When Ti at the Σ9 (221)[1-10] symmetric tilt boundary in body-centred cubic Mo (substituting for Mo, 1.12 solute atoms per nm²) is calculated with r2SCAN + Landauer transport (remark: this method missed its lab check on pure metals' clean boundaries; may not be converged), the solute-induced increase in specific grain boundary resistance is -0.079 fΩ m², the Sharvin-corrected specific resistance is 0.814 fΩ m², the average probability of electron reflection is 49.3 % and the area-normalised Landauer conductance, G/A is 0.6060 ×10¹⁵ S/m².

When Mn at the (21-31) twin boundary in hcp Ru (substituting for Ru, 3.21 solute atoms per nm²) is calculated with LDA + Landauer transport (remark: the same calculation in r2SCAN missed its lab check on pure metals' clean boundaries; the functionals differ widely on the added resistance; what a magnetic solute adds depends strongly on the functional; may not be converged), the solute-induced increase in specific grain boundary resistance is 0.039 fΩ m², the Sharvin-corrected specific resistance is 0.798 fΩ m², the average probability of electron reflection is 54.7 % and the area-normalised Landauer conductance, G/A is 0.6856 ×10¹⁵ S/m².

When W at the Σ27 (115)[1-10] symmetric tilt grain boundary of fcc Cu (substituting for Cu, 3.01 solute atoms per nm²) is calculated with r2SCAN + Landauer transport (remark: this method missed its lab check on pure metals' clean boundaries; may depend on the cell's size; may not be converged), the solute-induced increase in specific grain boundary resistance is 0.41 fΩ m², the Sharvin-corrected specific resistance is 0.531 fΩ m², the average probability of electron reflection is 37.5 % and the area-normalised Landauer conductance, G/A is 0.7060 ×10¹⁵ S/m².

We ran PBEsol with spin–orbit coupling + Landauer transport on Sn at the [1-10]-tilt Σ3 (112) coherent twin boundary in body-centered cubic W (substituting for W, 2.71 solute atoms per nm²) (remark: the same calculation in r2SCAN missed its lab check on pure metals' clean boundaries; may not be converged) and found that its solute-induced increase in specific grain boundary resistance is 0.57 fΩ m², its Sharvin-corrected specific resistance is 1.76 fΩ m², its average probability of electron reflection is 57.9 % and its area-normalised Landauer conductance, G/A is 0.3290 ×10¹⁵ S/m².

When Sn solute at the fcc Ir Σ7 (321)[-111] STGB (substituting for Ir, 1.21 solute atoms per nm²) is calculated with r2SCAN + Landauer transport (remark: this method missed its lab check on pure metals' clean boundaries; may not be converged), the solute-induced increase in specific grain boundary resistance is 0.003 fΩ m², the Sharvin-corrected specific resistance is 0.758 fΩ m², the average probability of electron reflection is 60.3 % and the area-normalised Landauer conductance, G/A is 0.7951 ×10¹⁵ S/m².

When interstitial O at the (112)[1-10] symmetric tilt grain boundary in C11b MoSi2 (1.22 solute atoms per nm²) is calculated with r2SCAN + Landauer transport (remark: this method missed its lab check on pure metals' clean boundaries; may not be converged; sensitive to the cell, as the crystal has few channels), the solute-induced increase in specific grain boundary resistance is -4.4 fΩ m², the Sharvin-corrected specific resistance is 10.5 fΩ m², the average probability of electron reflection is 57.6 % and the area-normalised Landauer conductance, G/A is 0.05500 ×10¹⁵ S/m².

When substitutional Ru on the Al site at the Σ5(210)[001] symmetric tilt grain boundary of CsCl-type RuAl (0.84 solute atoms per nm²) is calculated with PBEsol + Landauer transport (remark: the same calculation in r2SCAN missed its lab check on pure metals' clean boundaries; what a magnetic solute adds depends strongly on the functional; the functionals differ on the solute's moment; may not be converged; its magnetic state is unsure), the solute-induced increase in specific grain boundary resistance is 0.080 fΩ m², the Sharvin-corrected specific resistance is 1.78 fΩ m², the average probability of electron reflection is 70.4 % and the area-normalised Landauer conductance, G/A is 0.3959 ×10¹⁵ S/m².

When Zn solute at the fcc Rh Σ3 (111)[1-10] STGB (coherent twin) (substituting for Rh, 5.33 solute atoms per nm²) is calculated with PBEsol + Landauer transport (remark: the same calculation in r2SCAN missed its lab check on pure metals' clean boundaries; may not be converged), the solute-induced increase in specific grain boundary resistance is 0.329 fΩ m², the Sharvin-corrected specific resistance is 0.407 fΩ m², the average probability of electron reflection is 47.3 % and the area-normalised Landauer conductance, G/A is 1.161 ×10¹⁵ S/m².

We ran r2SCAN + Landauer transport on Cu at the Σ19 (331)[1-10] symmetric tilt grain boundary in fcc Al (interstitial, 2.88 solute atoms per nm²) (remark: this method missed its lab check on pure metals' clean boundaries; may not be converged) and found that its solute-induced increase in specific grain boundary resistance is 0.056 fΩ m², its Sharvin-corrected specific resistance is 0.429 fΩ m², its average probability of electron reflection is 37.1 % and its area-normalised Landauer conductance, G/A is 0.8642 ×10¹⁵ S/m².

When P substituting for Al at the Σ5 (310)[001] symmetric tilt grain boundary in θ-CuAl2 (2.2 solute atoms per nm²) is calculated with PBEsol + Landauer transport (remark: the same calculation in r2SCAN missed its lab check on pure metals' clean boundaries; may include another fault beside the boundary; may not be converged), the solute-induced increase in specific grain boundary resistance is 0.22 fΩ m², the Sharvin-corrected specific resistance is 0.667 fΩ m², the average probability of electron reflection is 39.0 % and the area-normalised Landauer conductance, G/A is 0.5840 ×10¹⁵ S/m².